Calculated properties

When the (110) surface of half-Heusler ScPdSb (F-43m) (8.9 Å film) is calculated with BLYP (remark: doubtful: it includes the strain energy of another functional's geometry), the surface energy is 0.83 J m-2. We ran PBE on the (010) surface of monoclinic ZrO2 (P21/c) (7.8 Å film) (remark: doubtful: it includes the strain energy of another functional's geometry) and found that its surface energy is 2.27 J m-2. Experimentally, ZrO2 (monoclinic, P21/c) has a mean surface energy of 2.9 J/m² (surface enthalpy, hydrated surface, averaged over facets, calorimetry on nanoparticles). When Ag₃BiSe₃ (R3c) is calculated with AM05, the computed VBM–CBM gap is 0.26 eV. We ran PBEsol on the point defect Ge_{In} (site 1 of 4) in ordered In₀.₈Al₀.₂Sb (Cm) (1 in 12) (remark: doubtful) and found that its substitution energy E_sub is 0.69 eV. We ran PBE on Li₂CuAgS₂ (P-4m2) (remark: doubtful: it includes the strain energy of another functional's geometry) and found that its mixing energy relative to LiCuS and LiAgS in the P42/mmc structure is 5.371 meV atom⁻¹. We ran SevenNet-l3i5 (machine-learned potential) on the (10-10) facet of TaMoN₂ (P-3m1) (5.0 Å film) and found that its surface energy is 1.46 J m-2. When KLaHf2O6 (Imm2) is calculated with r2SCAN, the computed direct band gap is 4.551 eV. We ran HSEsol on the (11-20) surface of Al2PSb (P3m1) (8.2 Å film) and found that its computed VBM–CBM gap is 1.84 eV. We ran MACE-MPA-0 (machine-learned potential) on Li₂CdZnP₂ (R3m) and found that its average volume per atom is 17.5 Å3/atom. When the (100) facet of MgGaN (P4/nmm) (6.3 Å film) is calculated with PBE, the density of electronic states g(E) within roughly 0.2 eV on either side of the Fermi level is 0.175 states/eV per atom. When ZrGe2SiO8 (Pmmm) is calculated with PW91, the average volume per atom is 10.4 Å3/atom. When the (11-20) facet of ordered Mg₀.₅Cd₀.₅Se (P3m1) (6.4 Å film) is calculated with PBEsol, the conduction band minimum below the vacuum level is 3.78 eV. When the (11-20) facet of MgSnN₂ (R3m) (3.4 Å film) is calculated with r2SCAN+rVV10 (remark: doubtful: it includes the strain energy of another functional's geometry), the surface energy is 1.45 J m-2. We ran PBEsol on the (001) facet of LaNiBN (P4/nmm) (7.4 Å film) and found that its mean NN distance is 1.909 angstrom, its extent of the slab's atomic coordinates along the surface normal is 4.954 angstrom and its shortest nearest-neighbor distance is 1.446 angstrom. When Ta₃Mn₃Sb₂ (Pmm2) is calculated with r2SCAN, the density of electronic states g(E) within roughly 0.4 eV on either side of the Fermi level is 0.786 states/eV per atom, the spin polarization near the Fermi level is 2.28 % and the maximum site-projected spin moment is 3.224 μ_B. When a sheet of 1T-HfS2 (P-3m1) (5 layers) is calculated with LDA, the ionisation energy is 6.40 eV.